Ti(NMe2)4 adsorbed on fluorinated rutile TiO2(110), with 5.2 terminal F and 5.2 bridging F per nm², coverage 0.87 per nm², reacted: its Ti on 2 F, rearranged, and in the adsorbate 1 N-N bond formed
functional: r2SCAN+rVV10
remark: not checked against measurements; electrons probably enter the slab's conduction band, so it's sensitive to the cell and method; depends on the slab's thickness; the surface is metastable, as it has a lower form; other products may be lower
reactive adsorption energy from the gas (negative if exothermic): -2.85 eV

SiH2Cl2 adsorbed on GaAs(110), with one OH on each top Ga and one H on each top As, coverage 0.74 per nm², reacted: split into SiOH3Cl (with OH from the surface, unbound) and Cl (on Ga), 1 Si-Cl bond opened
functional: rev-vdW-DF2//r2SCAN+rVV10
remark: not checked against measurements; the surface is metastable, as it has a lower form; other products may be lower
reactive adsorption energy from the gas (negative if exothermic): -1.62 eV